Computed values

At the PBE0-D3(BJ)//ωB97X-D3(BJ) level, the gas-phase dissociative ionization e⁻ + dmbd → CH3CCH2⁺ + CH3CCH2 + 2 e⁻ (parent molecule: 2,3-dimethyl-1,3-butadiene) shows a thermochemical threshold at 0 K of 11.99 eV.
At the r²SCAN level, tetragonal ZrO2 (P42/nmc) with Ce on 12.5% of cation sites in a layer-by-layer filling of adjacent cation planes normal to the polar phase's b axis (Zr28Ce4O64 supercell, zero stress) shows a shortest axis of the pseudocubic unit cell of 5.139 Å, a bpc (apc ≤ bpc ≤ cpc) of 5.142 Å and a largest pseudocubic lattice parameter of 5.260 Å.
According to HSE06 (partly with r2SCAN force constants) + T-matrix and Boltzmann transport, a cadmium substitutional on carbon in 3C-SiC (defect conc. 1E20/cm3, q = +1, 3 unpaired e⁻, excl. free-carrier scattering) (remark: the same calculation in r2SCAN missed its lab check on dopants that give free carriers; the defect's scattering is probably a little low; leaves out scattering by the defect's spin or reorientation; from a small supercell, whose images affect the defect strongly) has a mean phonon-defect scattering rate τ⁻¹ at 2 THz from the force-constant perturbation VK alone of 0.28 ns⁻¹, a mean phonon-defect scattering rate τ⁻¹ at 3 THz from the force-constant perturbation VK alone of 1.9 ns⁻¹, a mean phonon-defect scattering rate τ⁻¹ at 4 THz from the force-constant perturbation VK alone of 17 ns⁻¹, a mean phonon-defect scattering rate τ⁻¹ at 6 THz from the force-constant perturbation VK alone of 67 ns⁻¹, a mean phonon-defect scattering rate τ⁻¹ at 8 THz from the force-constant perturbation VK alone of 150 ns⁻¹ and a mean phonon-defect scattering rate τ⁻¹ at 12 THz from the force-constant perturbation VK alone of 130 ns⁻¹.
At the CCSD(T)//PBE0-D3(BJ) level, the gas-phase reaction NbFCl4 → NbCl4 + F (remark: not checked against measurements) shows a DH_298 (bond dissociation enthalpy) of 435.6 kJ mol⁻¹.
According to HSE06 on r2SCAN geometries, an O atom (neighbours Zn at 1.89 Å (which has 4 O), Zn at 1.91 Å (4 O), Zn at 2.07 Å (3 O), In at 2.21 Å (7 O); 2.88 Å from the defect) at an O vacancy (charge 0; the missing O was bonded to 1 In and 3 Zn; nearest metals In at 1.5 Å, Zn at 1.5 Å, Zn at 2.4 Å, Zn at 2.9 Å and In at 3.5 Å) in a-InGaZnO (In:Ga:Zn = 5:1:6) (remark: such values missed their lab check; a learned potential made the glass; it may ionize in a larger cell; the sign means little, as η is near 1) has an oxygen-17 quadrupolar coupling C_Q of 2.53 MHz and an asymmetry ηQ of the quadrupole coupling tensor of 0.89.
According to r²SCAN, Mn at the Σ9 (114)[1-10] symmetric tilt grain boundary in fcc Ir (substituting for Ir 0.5 Å from the boundary plane, one solute atom per 1.25 nm²) (remark: this method missed its lab check) has a dopant or impurity segregation energy, bulk Ir substitutional site as zero (negative if trapped) of -0.22 eV.
According to DD-RSH-CAM, interstitial copper in zincblende InP in F-43m, cubic has a closest copper–phosphorus distance, charge state +1 of 2.52 Å.
At the HSE06 on r2SCAN geometries level, an O atom (bonded to 3 In and 1 Zn; 2.56 Å from the defect) at an O vacancy (charge +2; the missing O was bonded to 3 In and 1 Ga; nearest metals In at 2.3 Å, In at 2.3 Å, Ga at 2.5 Å, In at 2.6 Å and In at 3.4 Å) in a-InGaZnO (In:Ga:Zn = 5:1:3) (remark: such values missed their lab check; a learned potential made the glass) shows an oxygen-17 quadrupolar coupling C_Q of 3.89 MHz.
At the r2SCAN+rVV10 level, the band of the symmetric N-H stretch of hydrogen-bonded NH2 bonded to Si (the higher in wavenumber of 2 such; 2 modes per cell) at the reacting site after the step N-MoF5* + N2H4 → N-MoF4(NHNH2)* + HF (earlier: MoF6 binds at N-H and loses F as HF; one surface proton had also moved) on β-Si3N4(0001) surface terminated with 6.0 NH2 and 6.0 NH per nm² (simulation cell of 1.5 nm²) (remark: such values missed their lab check in r2SCAN+rVV10; the product may have lower forms) shows an ω_harm (intensity-weighted mean) of 3519 1/cm and a harmonic frequency with H replaced by D of 2549 1/cm.
At the PBE0-D3(BJ)//ωB97X-D3(BJ) level, the appearance of O⁺ from gaseous SnOI2 under electron impact (co-products: SnI2 + 2 e⁻) (remark: not checked against measurements) shows a thermochemical threshold at 0 K of 16.25 eV.
At the LAK on r2SCAN geometries level, a Ga atom (bonded to 5 O; 3.98 Å from the defect) at an O vacancy holding two H (charge +2; as one H on metal and a hydroxyl; the missing O was bonded to 2 In, 1 Ga and 1 Zn; nearest metals Zn at 2.0 Å, Ga at 2.1 Å, In at 2.5 Å, In at 2.9 Å and Ga at 3.2 Å) in a-InGaZnO (In:Ga:Zn = 1:2:1) (remark: such values missed their lab check; a learned potential made the glass) shows a ⁷¹Ga QCC (C_Q) of 14.9 MHz.
According to binary-encounter-Bethe (BEB) theory on Hartree-Fock orbitals with an ωB97M-V threshold, gaseous MoO(OH) (name: hydroxooxomolybdenum) (remark: not checked against measurements; Hartree-Fock's electronic state may differ from DFT's) has a peak electron-impact TICS of 7.59 Å² and a peak position of the electron-impact ionization cross section of 87 eV.